Formula; Space group; Functional; Remark; E_f [eV/atom]
NbBrCl; P3m1, trigonal; HSE06+D3(BJ); doubtful: the cells may be in different spin or electronic states, so their differences needn't come from the stated change; -1.02
Y4SiGeS2; I-4m2, tetragonal; PBEsol; -; -1.55